| Compound | Symmetry | Case | Theory | Remark | Result |
|---|---|---|---|---|---|
| monoclinic RbCr3O5 | P21/m, No. 11 | (001) surface | PET-MAD, on structures that it relaxed and DFT didn't | on (001), next to Cr | dissociative adsorption barrier of gas-phase H2 (MLIP, on MLIP-relaxed structures) 1.67 eV; ΔE‡(H2* dissociation, MLIP//MLIP) 1.77 eV; H2 dissociation TS energy from a machine-learning potential on structures it optimized 1.67 eV; E_ads(dissociated H2, adjacent fragments, MLIP//MLIP) 0.67 eV |
| Mo6AsTe6Br | R-3 | (01-12) surface | PET-MAD, on structures that it relaxed and DFT didn't | on (01−12), with the saddle 0.17 eV below the gas | dissociative adsorption barrier of gas-phase H2 (MLIP, on MLIP-relaxed structures) 0.00 eV |
| rhombohedral Co5Ga4Ge | R-3m, No. 166 | (11-20) surface | PET-MAD, on structures that it relaxed and DFT didn't | on (11−20), with the saddle 0.30 eV below the gas | dissociative adsorption barrier of gas-phase H2 (MLIP, on MLIP-relaxed structures) 0.00 eV |
| cubic RhZnSb | F-43m, No. 216 | (111) surface | PET-MAD, on structures that it relaxed and DFT didn't | on the Zn side of (111), nearest to Rh | dissociative adsorption barrier of gas-phase H2 (MLIP, on MLIP-relaxed structures) 0.26 eV; H2 dissociation TS energy from a machine-learning potential on structures it optimized 0.26 eV |